MgSe2 in Pnnm by HSE → softest optical mode frequency at q = 0 (negative if unstable) 56.54 cm-1
Sc2SbSe in R-3m by r²SCAN → softest optical mode frequency at q = 0 (negative if unstable) 140.3 cm-1
BaBi2Al2O7 in R32, +0.75% (0001) biaxial strain by HSE → softest optical mode frequency at q = 0 (negative if unstable) 34.89 cm-1
4H-carborundum in P63mc, +1% (10-10) biaxial strain by r²SCAN → softest optical mode frequency at q = 0 (negative if unstable) 199.0 cm-1, mean κ_lat (T = 300 K) 349.6 W m-1 K-1, in-plane (⊥ c) lattice thermal conductivity at room temperature 374.3 W m-1 K-1, lattice thermal conductivity κ_L along c at room temperature 300.2 W m-1 K-1, average κ_L at room temperature (isotopically pure) 390.5 W m-1 K-1 [lab value: SiC (4H, P63mc): thermal conductivity 4.8 W/(cm K) (single crystal, 5e+15 carriers per cm³, in the basal plane, 298 K, n-type, steady-state temperature difference); unstrained SiC (4H, P63mc): thermal conductivity 5 W/(cm K), thermal conductivity 345 W/(m K) (single crystal, along c, 300 K, semi-insulating)]
Mg2PtO4 in Imma by r²SCAN → softest optical mode frequency at q = 0 (negative if unstable) 138.5 cm-1, mean κ_lat (T = 300 K) 43.69 W m-1 K-1, average κ_L at room temperature (isotopically pure) 44.62 W m-1 K-1
NaSrCO3F in P-6m2 by GGA-PBEsol → softest optical mode frequency at q = 0 (negative if unstable) -116.3 cm-1, ⟨ε_∞⟩ 2.311, n_avg (long-wavelength limit, mean over directions) 1.520, signed birefringence (n_ε − n_ω) -0.132
Sr2Ca2Bi2S in I4/mmm, -3% [001] uniaxial strain by HSE → softest optical mode frequency at q = 0 (negative if unstable) 41.90 cm-1
CaZrSn2O7 in C2 by rigid-ion Morse (force field) → softest optical mode frequency at q = 0 (negative if unstable) 38.00 cm-1
Ag2InSnSb2 in R3m, uniaxial strain ∥ [0001]: -2.25%, transverse dimensions constant by r²SCAN → softest optical mode frequency at q = 0 (negative if unstable) 33.28 cm-1
Al3BN2P2 in Cm, in the Al3BN2As2 lattice by r²SCAN → softest optical mode frequency at q = 0 (negative if unstable) 168.8 cm-1
stannite Cu2MnSnSe4 in I-42m, +2% biaxial strain in the (001) plane by CHGNet 0.3.0 (machine-learned potential) → softest optical mode frequency at q = 0 (negative if unstable) 36.86 cm-1
bismuthinite (Bi2S3) in Pnma, +1.2% shear strain between [010] and [100] by PET-OMat-S+D3(BJ) (machine-learned potential) → softest optical mode frequency at q = 0 (negative if unstable) 26.43 cm-1
HfGeO4 in Pmn21 by GGA-PBEsol → softest optical mode frequency at q = 0 (negative if unstable) -52.15 cm-1, ⟨ε_∞⟩ 5.372, n_avg (long-wavelength limit, mean over directions) 2.318
Ni3C in R-3c by GGA-PBEsol → softest optical mode frequency at q = 0 (negative if unstable) 138.0 cm-1
Pb2SeS in C2/m by PET-OMat-S (machine-learned potential) → softest optical mode frequency at q = 0 (negative if unstable) 19.53 cm-1
tantalum monophosphide in I41md by DFT-LDA → softest optical mode frequency at q = 0 (negative if unstable) 145.6 cm-1